Calculated properties

* bare Pt(111), one impact of a neutral 14.3 eV Xe atom, incident at 45° from the normal, on a line that passes 1.40 Å from Pt at the top and 1.12 Å from Pt at the top, slab at 0 K: r2SCAN molecular dynamics (remark: one trajectory, not a mean) maximum penetration depth of Xe below the topmost surface atom (negative if above it) -1.51 Å, distance of closest approach between the projectile and any Pt atom 2.09 Å, maximum recoil energy of any Pt target atom 2.84 eV